Calculations on gaseous SiHMe2Cl⁻ (doublet, anion of: chlorodimethylsilane) with ωB97X-D3(BJ) (remark: the ion is at best metastable) yield a Hirshfeld spin on each CH₃ ligand of 0.05 and a Cl Hirshfeld spin population of 0.16.